Simulation summary

V5Cr [Cmmm] / r2SCAN+rVV10 / volume 12.8 Å³/atom
Hf2Fe2IrRhIn2 [P-4m2, No. 115] / PBEsol / volume 15.6 Å³/atom
ilmenite-type ZnTiO3 [R-3] / rigid-ion Morse (force field) / volume 10.4 Å³/atom
La3NiSn [P6_3/mmc, No. 194] / PBEsol / volume 27.0 Å³/atom